Task: estimate the rev-vdW-DF2 result for the reaction MoOI2* → MoI2* + O* on Mo(111).
Answer: length of the breaking Mo-O bond in the transition state 2.99 Å, magnitude of the TS imaginary frequency with the slab atoms held fixed 128 cm⁻¹, total net Bader charge of the adsorbed species in the TS geometry -1.77 e and ZPE(TS) − ZPE(reactant state) -0.02 eV